Computed values

1. Ba$_2$SmMgN$_3$ (space group C2/m): DFT (r2SCAN) formation energy from the elements -0.9 eV atom⁻¹